2H-tungsten disulfide (P63/mmc, No. 194), Ti at an interstitial site (Ti(i)) by HSE06 => shortest Ti–S bond length, q = +2 2.49 Å, shortest Ti–S bond length, q = +1 2.48 Å, shortest Ti–S bond length, q = 0 2.47 Å
reaction Mo((CH3)3CN)2N* → Mo((CH3)3CN)2* + N* on Mo/N-terminated β-Mo2N(001) by RPBE//rev-vdW-DF2 (remark: the program warned about an electronic state) => barrier height from the adsorbed reactant to the transition state 0.49 eV
F-doped amorphous In-Zn-O (one F_O, In:Zn = 5:1), O site, d(O–Zn) = 1.97, 2.01 Å and d(O–In) = 2.16, 2.18 Å in the pristine structure by HISS (remark: a learned potential made the glass; not checked against measurements; one site in one model) => (-1/+1) transition level below the conduction band -0.94 eV
α-cristobalite SiO2(101) with 4.9 NH2 per nm², surface Si atom (bonded to 3 O and N; 1.9 Å below the surface's top heavy atom; one of 4 alike) by HSE06 ΔSCF on r2SCAN+rVV10 geometries (remark: its lab check passed, but had no case like this; one of several forms of this termination; the surface is metastable, as it has a lower form) => Si 2p3/2 XPS binding energy on the vacuum scale with single-line experimental calibration 106.84 eV, Si 2p3/2 chemical shift referenced to the substrate's own Si 2p3/2 line -0.20 eV
an isolated pair of neutral P and Cs atoms, lowest electronic state found by scalar-relativistic r2SCAN => energy spacing of the two most stable electronic configurations identified at an interatomic distance of 0.25 Å 0.33 eV, energy spacing of the two most stable electronic configurations identified at an interatomic distance of 0.35 Å 0.75 eV, energy spacing of the two most stable electronic configurations identified at an interatomic distance of 0.5 Å 0.26 eV, energy spacing of the two most stable electronic configurations identified at an interatomic distance of 0.6 Å 0.01 eV, energy spacing of the two most stable electronic configurations identified at an interatomic distance of 0.7 Å 0.89 eV, energy spacing of the two most stable electronic configurations identified at an interatomic distance of 1 Å 0.13 eV
unsupported 6-cation-layer HfO2 (010) slab cleaved from the monoclinic P21/c phase, O adatoms bound as peroxide, 2 per 26 Å² on each surface by r2SCAN+rVV10 (remark: not checked against measurements) => mean nearest-neighbor cation–anion distance in cation layer 1 from the surface (two-face average) 2.166 Å, mean nearest-neighbor cation–anion distance in cation layer 2 from the surface (two-face average) 2.134 Å, mean nearest-neighbor cation–anion distance in cation layer 3 from the surface (two-face average) 2.119 Å
GaN (gallium nitride), Ni at an interstitial site (Ni(i)), spin state with total moment 2 μB for defect charge +2 and 1 μB for defect charge +1 by HSE06 + one-dimensional multiphonon theory (remark: other routes probably dominate; such values missed their lab check badly, and real capture can be far faster) => σn (direct multiphonon, 300 K, q = +2) 3.8e-21 cm², σn (direct multiphonon, 150 K, q = +2) 1.5e-21 cm², σn (direct multiphonon, 450 K, q = +2) 1.2e-20 cm², direct multiphonon rate coefficient for electron capture at room temperature into the defect with initial charge q = +2 1e-13 cm³/s, local Arrhenius activation energy of the electron-capture cross-section σn at about 300 K, trap charge +2 before capture 0.06 eV
α-Al2O3 (R-3c), interstitial Au, net spin 0 μB at charge +3 and 1 μB at charge +2, in a metastable form at charge +2 by DD-r2SCAN (remark: the same atoms are lower as another defect; such values missed their lab check) => vertical emission energy for radiative capture of an electron by the defect in charge state +3 4.39 eV, vertical photoionization energy for electron emission from charge state +2 8.44 eV, vertical emission energy for radiative capture of a hole by the defect in charge state +2 1.71 eV, optical ionization energy (vertical) for hole detrapping from charge +3 5.76 eV
hafnium nitride (Fm-3m), substitutional gold impurity at the nitrogen site, rich limits set by the pure elements or spontaneous vacancies, ignoring other compounds by optB86b-vdW on r2SCAN geometries (remark: not checked against measurements) => solution energy of Au under Hf-rich conditions, relative to bulk Au 4.44 eV, solution energy of Au under N-rich conditions, relative to bulk Au 6.10 eV
GaAs (gallium arsenide), W at an interstitial site (W(i)), neutral point defects, number density 1·10²⁰ cm⁻³ by PBEsol (partly with r2SCAN force constants) + T-matrix and Boltzmann transport (remark: the same calculation in r2SCAN missed its lab check; from a small supercell, whose images affect the defect strongly; the force constants are rough) => lattice thermal conductivity κL at room temperature for a boundary mean free path of 20 nm 3.97 W m⁻¹ K⁻¹, lattice thermal conductivity κL at room temperature for a boundary mean free path of 100 nm 6.49 W m⁻¹ K⁻¹, lattice thermal conductivity κL at room temperature for a boundary mean free path of 1000 nm 9.94 W m⁻¹ K⁻¹
electron-impact ion-pair formation from gas-phase SiF2BrI giving SiF2I⁺ and Br⁻ by B2GP-PLYP-D3(BJ)//ωB97X-D3(BJ) (remark: not checked against measurements) => thermodynamic threshold (T = 0 K) 8.81 eV
SiI4 adspecies on the Si termination of Mo5Si3(110) by RPBE//rev-vdW-DF2 (remark: the same calculation in rev-vdW-DF2 missed its lab check) => energy of adsorption (negative = exothermic) -0.74 eV, ΔE_form with HI, SiH4 and H2 gases as the energy reference -3.06 eV
4H-silicon carbide, B at an interstitial site (B(i)), 4H polytype, charge +3, C3v symmetry, local vibrational mode: the highest of 2, in a phonon gap by PBEsol at r2SCAN's lattice (remark: its lab check passed, but had no case like this) => harmonic vibrational frequency 652 1/cm
the reaction MoO2Cl2(g) + 2 Si2Cl6(g) + 5 H2(g) → MoSi2(s) + 2 SiCl3OH(g) + 8 HCl(g) by CCSD(T) with measured sublimation enthalpies and rev-vdW-DF2's formation energy of the solid => 298 K reaction enthalpy -0.21 eV
isolated neutral Ca–Te diatomic system, lowest-energy spin-unrestricted solution found by scalar-relativistic r2SCAN => ⟨S²⟩ value at R = 1.2 Å 2.00, ⟨S²⟩ value at R = 1.3 Å 2.01, ⟨S²⟩ value at R = 1.4 Å 2.01, ⟨S²⟩ value at R = 1.5 Å 0.00, ⟨S²⟩ value at R = 1.6 Å 0.20, ⟨S²⟩ value at R = 1.8 Å 0.00
isolated neutral B–C diatomic system, head-on impact, CM-frame energies, lowest electronic state obtained by scalar-relativistic ωB97M-V (remark: not checked against measurements) => minimum internuclear distance at a collision energy of 1000 eV 0.1768 Å, minimum internuclear distance at a collision energy of 3000 eV 0.0878 Å
LiIr (P-6m2, No. 187), r2SCAN-optimized geometry by PBEsol => ρ₀λ product along a (constant mean free path approximation) 5.33 ×10⁻¹⁶ Ω m², ρ₀λ product along c (constant mean free path approximation) 856 ×10⁻¹⁶ Ω m², ρλ product (constant mean free path, from the direction-averaged conductivity) 7.97 ×10⁻¹⁶ Ω m²
reaction SiN(CH3)2* → N(CH3)2* + Si* on Si-terminated IrSi(011) (axes b < a < c) by optB88-vdW//rev-vdW-DF2 (remark: not checked against measurements) => reaction energy at infinite separation of the adsorbed species 0.13 eV
adsorbed Se atom on suspended monolayer SnSe with the puckered, black-phosphorus-like structure by rev-vdW-DF2 (remark: not checked against measurements) => binding energy of the free neutral atom to the sheet (positive if bound) 2.13 eV
gaseous ZrH2Cl⁻, triplet, anion of: chlorodihydridozirconium by ωB97M-V//ωB97X-D3(BJ) (remark: the singlet is spin-contaminated, so the true gap may differ much; a ground state's spin is unsure) => ΔE(triplet → singlet) excluding zero-point energy 0.11 eV
H-covered Si(001)-(2×1) having one Ga atom as the nearest non-bonded neighbour of the reaction site among equivalent top-layer sites, reaction H* + H* → H2(g) (recombinative desorption) at the two atoms of one dimer (Si-H and Si-H), Ga not H-terminated, 2.36 nm² slab cell by r2SCAN+rVV10 => ZPE contribution to the activation energy -0.10 eV, zero-point vibrational energy (ZPVE) correction to the reaction energy for forming the separated products -0.16 eV
interstitial O in non-crystalline In-Ga oxide of metal ratio In:Ga = 1:1, at a site where it rests at charge 0 as a peroxide ion, with O bonded to Ga at 1.92 Å, Ga at 2.08 Å, In at 2.56 Å, and O bonded to Ga at 2.07 Å, In at 2.12 Å, Fermi level at the conduction band minimum, against ½O2 by HSE06 (remark: a learned potential made the glass; not checked against measurements, and a related check on crystals missed; a single hole may be bound too weakly; one site in one model) => formation energy of the defect in the -1 charge state 0.65 eV
an O vacancy holding one H in amorphous InGaZnO4 of low density (5.24 g/cm³), charge -1, with H bonded to Zn at 1.62 Å, Zn at 1.77 Å, and 2.56 Å from the nearest O by r²SCAN (remark: a learned potential made the glass; this method's wavenumbers just missed their lab check) => maximum harmonic vibrational wavenumber of H 1564 1/cm, Bader net charge on hydrogen -0.44 e
surface-hydroxylated anatase TiO2(001) (4.7 OH_t/nm²), surface Ti atom (bonded to 5 O, and to O of the adsorbate; 1.5 Å below the adsorbate-free surface's top heavy atom) beside the adsorbed product of the step O-H* + MoO2Cl2 → O-MoO2Cl* + HCl, θ = 0.78 nm⁻² by r2SCAN on r2SCAN+rVV10 geometries (remark: the real surface's full reconstruction is left out; the product may have lower forms) => net Bader charge of the titanium atom in the ground state 2.32 e, q_Bader(Ti) with the core hole (hole charge included) 2.11 e
gaseous InOF, name: fluorooxoindium by B2GP-PLYP-D3(BJ)//ωB97X-D3(BJ) (remark: not checked against measurements) => vertical IE 10.20 eV, AIE 9.98 eV, VEA 1.09 eV, electron affinity (adiabatic) 1.73 eV, vertical detachment energy of the anion 3.05 eV
gas-phase reaction HfCl4 + Si(NH2)4 → Hf(NH2)Cl3 + SiCl(NH2)3, second reactant: a molecular model of an amino group; surface modeled: silicon nitride by CCSD(T)//ωB97X-D3(BJ) (remark: not checked against measurements; the pair has a much lower bound form, so the molecule may stay on the site instead) => enthalpy change of the reaction at 298 K 36.6 kJ/mol
prereaction complex for the ligand exchange WOCl4(g) + SiH(CH3)3(g) → WH(O)Cl3(g) + SiCl(CH3)3(g), multiplicity: singlet by ωB97X-D3(BJ) => scissile W–Cl bond distance 2.30 Å, bond order (Mayer) of the W–Cl bond broken on going from reactants to products 1.06, scissile Si–H bond distance 1.50 Å, bond order (Mayer) of the Si–H bond broken on going from reactants to products 0.67, r(W–H) for the bond made in the reaction 2.13 Å, W-H Mayer bond order (bond formed by the reaction) 0.21
gaseous InMe2(SH), name: dimethyl(sulfanyl)indium by PBE0-D3(BJ)//ωB97X-D3(BJ) (remark: not checked against measurements) => vertical IE 9.12 eV, AIE 8.49 eV, electron affinity (adiabatic) 0.61 eV, vertical detachment energy of the anion 1.42 eV
amorphous Ta2O5 with 4.7 OH per nm², reaction MoCl5 → MoCl4* + Cl* at a full inhibitor layer of aniline (bound by aniline + OH* → C6H6N* + H2O; 3.9 per nm²), 1.27 nm² cell by optB88-vdW//r2SCAN+rVV10 (remark: not checked against measurements; from a constrained structure, not a true saddle; its electronic state is in doubt; one patch of a glass that a learned potential made; the adsorbed precursor is ionized, so this holds only at about one per cell; the constraint may raise the top; the slab has a lower form) => activation energy from the adsorbed state 2.30 eV
vapor-phase elimination of atomic Cl from SiClBr3 to give SiBr3 by ωB97M-V//ωB97X-D3(BJ) (remark: not checked against measurements) => 0 K bond dissociation energy 4.56 eV
dissociative ionization of gas-phase HfClBr by electron impact to give HfCl⁺ + Br + 2e⁻ by ωB97M-V//ωB97X-D3(BJ) (remark: not checked against measurements; spin-contaminated) => thermodynamic threshold (T = 0 K) 11.47 eV
In-Ga-Zn oxide (amorphous, 2:1:1 metal atomic ratio), Ga atom (bonded to 4 O; 3.71 Å from the defect) at an O vacancy holding one H (charge +1; as H on metal; the missing O was bonded to 1 In, 1 Ga and 1 Zn; nearest metals Ga at 1.8 Å, In at 2.3 Å, Zn at 2.6 Å, Ga at 3.3 Å and Zn at 3.5 Å) by r²SCAN (remark: such values missed their lab check; a learned potential made the glass; the sign means little, as η is near 1) => ⁷¹Ga quadrupole coupling C_Q (eQV_zz/h) 12.7 MHz, ηQ 0.97